Simulation summary

Task: estimate the r2SCAN meta-GGA result for the Ca-Mg-Al-Ga compound CaMg₅AlGa (C2/c, #15).
Answer: formation energy -0.13 eV/atom

Q: What does r2SCAN meta-GGA give for the gallium aluminum arsenide Ga₃AlAs₄ (Cm, #8)?
A: The mean distance from the As site to its 4 nearest neighbours is 2.456 Å.